Computed values

We ran r2SCAN on the neutral point defect V_Nb (next to 4 Nb and 4 Ru) in tetragonal Nb3Ru [P4/mmm] (Ru-rich limit, 32-atom supercell) and found that its formation energy is 3.41 eV.
When the neutral point defect V_Au (site 1 of 2) in orthorhombic ZrAu3 [Pmmn] (Zr-rich limit, 32-atom supercell) is calculated with r²SCAN+D3(BJ)-ATM (remark: doubtful: it includes the strain energy of another functional's geometry), the formation energy is 0.63 eV.
We ran PET-OMat-S (machine-learned potential) on the neutral point defect V_Cu (site 2 of 7) in orthorhombic AuCu14Al [Amm2] (48-atom cell, chemical potentials of the pure elements) and found that its formation energy is 1.22 eV.
When the neutral point defect Y_i in tetragonal YZnGa5 [P4/mmm] (28-atom cell, chemical potentials of the pure elements) is calculated with r2SCAN, the formation energy is -2.80 eV.
When the neutral point defect V_Pt in tetragonal ZrIr2Pt [P4/mmm] (32-atom cell, chemical potentials of the pure elements) is calculated with PET-OMAD-S (machine-learned potential), the formation energy is 3.09 eV.
We ran HSE06 on the neutral point defect V_Te (next to 3 Hg and 1 Zn) in trigonal HgZn2STe2 [P3m1] (24-atom cell, chemical potentials of the pure elements) (remark: doubtful: it includes the strain energy of another functional's geometry) and found that its formation energy is 1.17 eV.
We ran MS2 on the neutral point defect Sn_Pb (site 2 of 3) in tetragonal Pb3SnSe2Te2 [P4mm] (32-atom cell, chemical potentials of the pure elements) (remark: doubtful: it includes the strain energy of another functional's geometry) and found that its formation energy is 0.33 eV.
We ran r2SCAN on a neutral Cr vacancy in Hf2ZrCr2N5 [R-3m] (40-atom cell, from the pure elements) (remark: doubtful: it includes the strain energy of another functional's geometry) and found that its formation energy is 2.10 eV.
We ran HSE06 on the neutral point defect V_S in orthorhombic Cs2Ni3S4 [Fmmm] (36-atom cell, chemical potentials of the pure elements) and found that its formation energy is 3.06 eV.
We ran HSE06 on the neutral point defect Zn_Ti in tetragonal Ti4Pd4Zn [I4/mmm] (27-atom cell, chemical potentials of the pure elements) (remark: doubtful: it includes the strain energy of another functional's geometry) and found that its formation energy is -0.10 eV.
We ran HSE06 on a neutral Ti-on-Nb antisite (next to 4 Nb and 10 Ti) in Ti5Nb5Mo2 [C2/m] (36-atom cell, from the pure elements) (remark: doubtful: it includes the strain energy of another functional's geometry) and found that its formation energy is 0.17 eV.
When the neutral point defect In_As in tetragonal In2AsBi [P-4m2] (32-atom cell, chemical potentials of the pure elements) is calculated with PBEsol, the formation energy is 1.08 eV.
We ran SOGGA on a neutral W vacancy in W2TiMoTe8 [P1] (24-atom cell, from the pure elements) (remark: doubtful: it includes the strain energy of another functional's geometry) and found that its formation energy is 2.58 eV.
When the neutral point defect V_Cu in tetragonal SrCuF4 [I4/mcm] (24-atom cell, chemical potentials of the pure elements) is calculated with r²SCAN+rVV10, the formation energy is 5.12 eV.
When the neutral point defect V_Al (5-fold site) in tetragonal Ba2Au2Al6Si3 [I4mm] (26-atom cell, chemical potentials of the pure elements) is calculated with HSE06 (remark: doubtful: it includes the strain energy of another functional's geometry), the formation energy is 1.01 eV.
We ran r2SCAN on a neutral Y-on-Al antisite (8-fold site) in Y5PdAl4 [P4/mmm] (40-atom cell, from the pure elements) and found that its formation energy is 1.63 eV.
When a neutral O vacancy in Y3CuO [Cmcm] (30-atom cell, from the pure elements) is calculated with BEEF-vdW (remark: doubtful: it includes the strain energy of another functional's geometry), the formation energy is 6.18 eV.
When the neutral point defect V_Hf in monoclinic Sc2HfSiO7 [Cm] (44-atom cell, chemical potentials of the pure elements) is calculated with SevenNet-0 (machine-learned potential), the formation energy is 16.02 eV.
When a neutral O vacancy (site 2 of 4) in AgSO4 [P-1] (36-atom cell, from the pure elements) is calculated with PBEsol, the formation energy is 1.91 eV.
When a neutral Sr vacancy in Sr3IrN3 [P63/m] (28-atom cell, from the pure elements) is calculated with PBEsol, the formation energy is 2.50 eV.
When the neutral point defect V_Ag in rhombohedral SrAg6F8 [R-3] (30-atom cell, chemical potentials of the pure elements) is calculated with HSE06 (remark: doubtful: it includes the strain energy of another functional's geometry), the formation energy is 1.29 eV.
We ran r²SCAN+rVV10 on a neutral Zr interstitial in Ba3ZrTi2O9 [Amm2] (30-atom cell, from the pure elements) and found that its formation energy is 6.32 eV.
We ran WC on the neutral point defect S_Se (site 4 of 4) in triclinic SnGe2SSe2 [P1] (36-atom cell, chemical potentials of the pure elements) (remark: doubtful: it includes the strain energy of another functional's geometry) and found that its formation energy is -0.02 eV.
We ran HSE06+D3(BJ) on a neutral Se interstitial in HfZr4Se10 [C2/m] (30-atom cell, from the pure elements) and found that its formation energy is 1.76 eV.
We ran HSE06 on the neutral point defect V_Rh in tetragonal YRhPtSi2 [I-4m2] (25-atom cell, chemical potentials of the pure elements) (remark: doubtful: it includes the strain energy of another functional's geometry) and found that its formation energy is 2.25 eV.
When the neutral point defect V_Pt (site 3 of 4) in tetragonal MoPt9Cu2 [P4/mmm] (48-atom cell, chemical potentials of the pure elements) is calculated with BEEF-vdW (remark: doubtful: it includes the strain energy of another functional's geometry), the formation energy is 1.08 eV.
We ran SevenNet-l3i5 (machine-learned potential) on the neutral point defect V_N in trigonal KAg3CdC6N6 [P312] (34-atom cell, chemical potentials of the pure elements) and found that its formation energy is 5.06 eV.
When a neutral Se vacancy (site 2 of 2) in ZrSSe [Pmn21] (24-atom cell, from the pure elements) is calculated with LDA (remark: doubtful: it includes the strain energy of another functional's geometry), the formation energy is 3.57 eV.
We ran HSE06 on the neutral point defect Zn_Te (next to 3 Mg and 1 Zn) in trigonal MgZn2SeTe2 [P3m1] (24-atom cell, chemical potentials of the pure elements) (remark: doubtful: it includes the strain energy of another functional's geometry) and found that its formation energy is 4.04 eV.
We ran optB88-vdW on the neutral point defect V_Ga (next to 6 Ga and 6 Ti) in hexagonal TiNbGaC [P-6m2] (32-atom cell, chemical potentials of the pure elements) (remark: doubtful: it includes the strain energy of another functional's geometry) and found that its formation energy is 2.67 eV.
We ran PBEsol on the neutral point defect Y_Pt (next to 8 Pt and 4 Y) in tetragonal YCrPt6 [P4/mmm] (32-atom cell, chemical potentials of the pure elements) and found that its formation energy is 0.78 eV.
We ran r²SCAN+SOC on a neutral Al vacancy (next to 6 Al, 2 Cu and 4 Ta) in Ta2CuAl5 [P4/mmm] (32-atom cell, from the pure elements) (remark: doubtful: it includes the strain energy of another functional's geometry) and found that its formation energy is 3.00 eV.